First-principles data

Q: What does DFT-HSE06 give for Cr on Y's site in rhombohedral YOF (R-3m) (remark: less sure for a partly filled d or f shell; a charge may not be stable; the carriers may be the host's own; the host's gap may be too narrow; this method missed its lab check)?
A: The transition level above valence band (-2/-3) is 6.58 eV and the transition level below conduction band (-2/-3) is 0.06 eV.

Q: What does HISS give for the (Ca_Ga + V_O) complex in monoclinic gallium sesquioxide (Ga site with 4 O neighbours at a mean 1.84 Å and O site with 3 Ga neighbours at a mean 1.91 Å, magnetic moment 1 μ_B at q = +2 and 0 μ_B at q = +1, metastable configuration at q = +1) (remark: this method missed its lab check)?
A: The transition level above valence band (+2/+1) is 1.12 eV and the transition level below conduction band (+2/+1) is 4.27 eV.

Task: estimate the r2SCAN with HSE06 band edges result for a cerium substitutional on germanium in alpha-quartz GeO2 (P3121, No. 152) (remark: less sure for a partly filled d or f shell; the host's gap may be too narrow; not checked against measurements).
Answer: transition level above valence band (0/-1) 4.85 eV and transition level below conduction band (0/-1) 0.64 eV

Q: What does G0W0 from r2SCAN + r2SCAN relaxation energies give for Br on O's site in YAG (Y3Al5O12) (Ia-3d) (remark: an unsure finite-size correction; the carriers may be the host's own; a charge may not be stable; the host's gap may be too narrow; not converged with the cell's size; not checked against measurements)?
A: The transition level above valence band (+4/+2) is 0.52 eV.

Task: estimate the r2SCAN with HSE06 band edges result for Ni_i in CuAu-ordered Ga0.5Al0.5As (ordered alloy) (remark: a lower state may be missing; less sure for a partly filled d or f shell).
Answer: transition level above valence band (+1/0) 0.43 eV and transition level below conduction band (+1/0) 1.41 eV

Task: estimate the HISS result for the (Be_Ga + Zn_Ga) complex in hexagonal gallium mononitride (total spin moment of 0 μB in the 0 charge state and 1 μB in the -1 charge state) (remark: one charge is never the lowest (negative U); this method missed its lab check).
Answer: transition level above valence band (0/-1) 0.70 eV and transition level below conduction band (0/-1) 3.36 eV

Q: What does DFT-HSE06 give for the (C_O + Li_i) complex in α-quartz silicon(IV) oxide (P3221) (spin-polarized, total moment 1 μB at charge state +2 and 2 μB at charge state +1, not the lowest-energy structure but a metastable one at charge state +1) (remark: one charge is never the lowest (negative U); the pair isn't bound at some charges)?
A: The transition level above valence band (+2/+1) is 3.83 eV and the transition level below conduction band (+2/+1) is 3.99 eV.

Task: estimate the DFT-r2SCAN result for the (Ti_In + V_In) complex in bixbyite diindium trioxide (on In bonded to 6 O at 2.18 Å on average and In bonded to 6 O at 2.19 Å on average, magnetization 1 μB per cell at charge +1 and 0 μB per cell at charge 0) (remark: one charge is never the lowest (negative U); this method missed its lab check).
Answer: transition level above valence band (+1/0) 1.02 eV and transition level below conduction band (+1/0) 0.64 eV